Simulation summary

Q: What does DFT-PBEsol give for KNa₂Au₃P₂ (R3̄m) (remark: doubtful: the gap is so narrow that the bands may be inverted)?
A: The hole mass (harmonic mean over directions) is 0.157 m_e.

Task: estimate the SG4 result for In₄AlP₃As₂ (I4̄m2).
Answer: hole mass (harmonic mean over directions) 0.121 m_e

Q: What does mBJ give for YScTaNbO₈ (P2)?
A: The hole mass (harmonic mean over directions) is 2.406 m_e.

Task: estimate the DFT (LDA) result for Ca₄GeTe₅ (I4).
Answer: hole mass (harmonic mean over directions) 0.682 m_e